Simulation summary

Within RPBE, Ru at the Σ9 (111)/(-1-15)[1-10] asymmetric tilt grain boundary in fcc Cu (solute coverage of 1.0 nm⁻²) (remark: the same calculation in r2SCAN missed its lab check; a lower structure may exist) is found to have a segregation energy at the most favorable segregation site, referenced to the lowest-energy bulk Cu site (negative means segregation is favorable) of -0.07 eV.